According to DFT (r2SCAN), the (20-25) surface of Zr2MnFe3 [R-3m] has a workfunction of 3.58 eV. According to DFT (r2SCAN), CaZn(010) surface [Cmcm] has a workfunction of 2.62 eV. According to DFT (r2SCAN), BaPd2Zn2(101) surface [Fddd] has a workfunction of 3.22 eV. According to DFT (r2SCAN), TbMgGa3(170) surface [Cmcm] has a workfunction of 4.03 eV. At the DFT (r2SCAN) level, the (102) surface of Ta2Cu [I4/mmm] shows a workfunction of 4.23 eV. At the r2SCAN+rVV10 level, YGeTe3(001) surface [P21/m] shows a workfunction of 5.56 eV. According to DFT (r2SCAN), Ti5Al2(401) surface [C2/m] has a workfunction of 4.02 eV. According to DFT (r2SCAN), LiTi2Ir3(0001) surface [P-3m1] has a workfunction of 3.65 eV. According to DFT (r2SCAN), CaAu3Sn2(301) surface [Pnma] has a workfunction of 4.19 eV. According to DFT (r2SCAN), Ho5Tl3(001) surface [I4/mcm] has a workfunction of 3.99 eV. According to DFT (r2SCAN), the (201) surface of ErMnSi [Pnma] has a workfunction of 3.56 eV. According to r2SCAN+rVV10, CuAl5(102) surface [P4/mmm] has a workfunction of 4.18 eV. At the r2SCAN+rVV10 level, the (123) surface of Ni8GaAs2 [Immm] (no spin) shows a workfunction of 4.91 eV. According to r2SCAN+rVV10, SrPd2As2(103) surface [I4/mmm] has a workfunction of 3.82 eV. At the r2SCAN+rVV10 level, La5Pb2As(100) surface [Pbam] shows a workfunction of 2.72 eV. According to DFT (r2SCAN), LaNi2Si(100) surface [Cmcm] (non-spin-polarized) has a workfunction of 3.46 eV.